1. bare tungsten(110), reaction Hf(NMe2)4 → C8H23HfN4* + H* (by C-H scission; Hf(NMe2)4 = tetrakis(dimethylamido)hafnium) at a full inhibitor layer of dichlorodimethylsilane (bound by SiMe2Cl2 → SiC2H6* + 2 Cl*; 2.0 per nm²), less one molecule per cell,, 1.48 nm² slab cell, gas phase at 10 Pa: transition-state theory on rev-vdW-DF2//r2SCAN+rVV10 (remark: not checked against measurements; with estimated vibrations) activation energy for reaction out of the adsorbed state from the Arrhenius equation at 250 °C 0.18 eV, log10 of the first-order rate constant for reaction of the adsorbed species, in s⁻¹, at 250 °C 6.8, log10(k_−1/s⁻¹) for the reverse step at 250 °C 10.5, log10 of the probability of reaction per gas-surface collision at 250 °C -5.1
2. amine-functionalized monoclinic HfO2(001) bearing 3.8 bridging NH2 and 3.8 bridging OH groups per square nanometer, reaction O-H* + HfCl4 → O-HfCl3* + HCl, 1.06 nm² slab cell, gas phase at 10 Pa: transition-state theory on HSE06-D3(BJ)//r2SCAN+rVV10 (remark: r2SCAN+rVV10 missed its lab check on sticking probabilities; the slab has a lower form) activation energy for reaction out of the adsorbed state from the Arrhenius equation at 250 °C 1.07 eV, log10 of the first-order rate constant for reaction of the adsorbed species, in s⁻¹, at 250 °C 2.4, log10(k_−1/s⁻¹) for the reverse step at 250 °C 2.1, log10 of the probability of reaction per gas-surface collision at 250 °C 0.0